Computed values

AlAsIn₂P₂ [No. 156] by PET-OMAD-S+D3(BJ) (machine-learned potential) => stiffness matrix element C44 26.51 GPa, polycrystalline Poisson's ratio ν (Hill average) 0.312, Vickers hardness (empirical model) 4.582 GPa, isotropic aggregate V_P 4.933 km/s, transverse acoustic velocity v_T in polycrystalline form 2.577 km/s, Debye temperature from elastic wave velocities 298.2 K
indium sulfide [No. 166], 2D sheet, 1L by HSE => theoretical electronic band gap 1.94 eV [expt.: bulk In2S3 (I41/amd): band gap = 1.96 eV]